Na3TaS4 in I-43m by r²SCAN → formation energy -1.3 eV/atom
boron antimonide, sheet by HSE → ionization energy 4.7 eV
Al2NP in Cm by GGA-PBEsol → lowest optical phonon at the zone centre (negative if imaginary) 107.7 cm⁻¹
Al<sub>2</sub>GaH<sub>9</sub> in P-3m1, No. 164 by GGA-PBE → volume 10 Å³/atom
copper(I) telluride in Imm2, No. 44 by RPBE → volume 23 Å³/atom
ZnCd<sub>2</sub>Se<sub>3</sub> in I-4m2, No. 119 by GGA-PBE → volume 28 Å³/atom
Ag<sub>3</sub>LiH<sub>4</sub>F<sub>8</sub> in R-3m, No. 166 by GGA-PBEsol → computed smallest direct gap 1.742 eV
CdZnS2 in P3m1, +4.5% biaxial strain in the (11-20) plane, other dimensions held by MACE-MPA-0+D3(BJ) (machine-learned potential) → energy relative to the unstrained cell 38.37 meV/atom, mean in-plane stress, positive in tension 5.503 GPa
SiC<sub>4</sub> in R3m, No. 160, -2% biaxial strain in the (0001) plane by MACE-MPA-0 (machine-learned potential) → energy relative to the unstrained cell 13.06 meV/atom, mean in-plane stress, positive in tension -13.83 GPa
ordered SrZr<sub>0.5</sub>Ti<sub>0.5</sub>O<sub>3</sub> in Pmm2, No. 25 by GGA-PBE (remark: doubtful: it includes the strain energy of another functional's geometry) → formation energy -3.2 eV/atom
ordered Si<sub>3.5</sub>Ge<sub>1.5</sub>C<sub>2</sub> in R3m, No. 160, at 6 GPa by rev-vdW-DF2 → change in volume -5.392 %
ordered MgGe<sub>0.5</sub>Si<sub>0.5</sub>O<sub>3</sub> in Cc, No. 9, +3.6% uniaxial strain along [010] by SevenNet-l3i5 (machine-learned potential) → energy relative to the unstrained cell 4.377 meV/atom, uniaxial stress, positive in tension 3.223 GPa